DFT results

Compound, Symmetry, System, Theory, Result
tetragonal Ir₂Cu intermetallic, I4/mcm, "(101) slab, 3.5-Å-thick slab", PW91, calculated band gap 0.00 eV
orthorhombic W₂C, -, "neutral missing W atom, 24-atom simulation cell", DFT (PBEsol), mean outward shift of the defect site's first shell of neighbours -0.068 Å; largest shift of a host atom 0.126 Å